DFT results

Compound & Symmetry & System & Method & Remark & Result \\
\hline
bare Ru(0001) surface & - & (ethylcyclopentadienyl)(pyrrolyl)ruthenium adsorbed, 1.01 nm² cell & r2SCAN+rVV10 & crowded by its periodic images; the adsorbed molecule has a nearly broken bond & molecular adsorption energy (negative if bound) -4.36 eV \\
the reaction CH3CH2OH* → CH3CH2O* + H* on Co(0001) & - & - & RPBE//rev-vdW-DF2 & - & activation barrier from the adsorbed reactant 0.88 eV; energy of the transition state relative to the gas-phase reactant 0.95 eV \\
wurtzite gallium nitride & - & Si substituting for N, net spin 1 μB at charge +4 and 0 μB at charge +3, in a metastable form at charge +4 & DD-r2SCAN & it has rearranged away from the named sites; one charge is never the lowest (negative U); the same atoms are lower as another defect; an unsure charge correction; such barriers missed their lab check, and real ones can be far lower & Marcus capture barrier (electron capture at charge +4) 1.64 eV; classical capture barrier from the configuration-coordinate curves (hole capture at charge +3) 0.03 eV; Marcus capture barrier (hole capture at charge +3) 0.02 eV \\
Ta2C & P-3m1 & Cu on C's site, rich limits set by the pure elements or spontaneous vacancies, ignoring other compounds & RPBE on r2SCAN geometries & not checked against measurements & solution energy (Ta-rich, Cu from bulk Cu) 3.85 eV; solution energy (C-rich, Cu from bulk Cu) 5.84 eV \\